First-principles data

1. baddeleyite-type hafnia, (N$_{O}$–Sc$_{Hf}$) defect complex, charge -1, spin 1/2, on the O site with 4 Hf at a mean 2.20 Å, about C1 symmetry, nucleus: Sc with 6 O at 2.02 to 2.24 Å and 1 N at 2.53 Å, part of the defect, 2.53 Å from the atom with the most spin: HSE06 hybrid DFT (remark: this charge is never the stable one) site spin magnetisation (Voronoi-cell integration) 0.026 electrons, atomic p spin population ρ$_p$ (PAW sphere) 0.004 electrons, d-orbital spin population in the atom's PAW sphere 0.017 electrons
2. ordered Ga$_{0.75}$Al$_{0.25}$P [#215], point defect Mn$_{i}$, chemically ordered alloy, elemental reservoirs (Δμ$_i$ = 0 for all species): HSE06 hybrid DFT (remark: a lower state may be missing; a hybrid suits this metal reservoir poorly; not checked against measurements) energy of defect formation with the Fermi level at the gap centre 1.40 eV, stable charge state q at midgap E$_F$ 2 e, defect formation energy ΔH$_D$,q (q = +2, E$_F$ = E$_V$) -0.89 eV, defect formation energy ΔH$_D$,q (q = +1, E$_F$ = E$_V$) 0.43 eV, defect formation energy ΔH$_D$,q (q = 0, E$_F$ = E$_V$) 2.41 eV
3. glassy Ga$_2$O$_3$, O atom (bonded to 3 Ga; 2.96 Å from the defect) at an O vacancy (charge +2; the missing O was bonded to 3 Ga; nearest metals Ga at 1.7 Å, Ga at 2.0 Å, Ga at 2.8 Å, Ga at 3.3 Å and Ga at 3.3 Å): HSE06 on r2SCAN geometries (remark: such values missed their lab check; a learned potential made the glass; includes a lasting rearrangement of the glass) C_Q(¹⁷O) 4.50 MHz
4. NiSi$_2$ (nickel disilicide) [#225], fluorite structure, (001)[110] shear, other stress components relaxed: r2SCAN meta-GGA bond length d of the most stretched Si–Si pair at a shear strain of 17.5% 2.904 Å, bond length d of the most stretched Si–Si pair at a shear strain of 21% 2.951 Å, bond length d of the most stretched Si–Si pair at a shear strain of 24.5% 3.003 Å, bond length d of the most stretched Si–Si pair at a shear strain of 28% 3.058 Å
5. reaction IrCp(CO)* → Ir(Cp)* + CO* on Ir(100): harmonic transition-state theory on RPBE//rev-vdW-DF2 (remark: an earlier saddle may be higher) log10 of the reverse rate constant in s⁻¹ at 300 °C, per site at unit coverages -3.4
6. an N dangling bond (backed by three Ga) with added H near the interface of Si3N4 on the polar faces of GaN, 1.0 Å into the GaN from interface 2, the N face, (000-1), of GaN against Si3N4: r2SCAN meta-GGA (remark: one site in one model; a nearby site is lower; a lower state of another sort isn't counted; a lower structure may be missing; a form with H as a separate proton is probably lower; not checked against measurements) E$_b$ (>0 bound) vs. interstitial H at 4.9 Å in GaN, E$_F$ = E$_{VBM}$(GaN) 1.00 eV
7. hydroxylated α-cristobalite SiO$_2$(101) (single silanols, 4.9 OH/nm²), band of the O-H stretch of weakly hydrogen-bonded OH bonded to Si (one mode per cell) at the reacting site before the step Hf-O-H* + SiMe3(NMe2) → Hf-O-SiMe3* + HNMe2 (earlier: HfCl4 binds at O-H and loses Cl as HCl, then H2O replaces the grafted group's Cl with OH, releasing HCl (three times)), simulation cell of 1.6 nm²: r2SCAN+rVV10 (remark: such values missed their lab check in r2SCAN+rVV10; rough for a hydrogen-bonded group) Morse-corrected vibrational frequency 3484 cm-1
8. monoclinic ZrO2 [P21/c], Ir on Zr's site, charge -2, spin 1/2, about C1 symmetry, nucleus: Zr with 7 O at 2.05 to 2.34 Å, 3.63 Å from the atom with the most spin: r2SCAN on HSE06 geometries (remark: hardly checked against measurements for such a metal; this charge is never the stable one; the isotropic part lacks core polarization; in a test radical the isotropic part was over 25% off the all-electron value) axial hyperfine parameter b of ⁹¹Zr (defined by A∥ = a + 2b) -1.46 MHz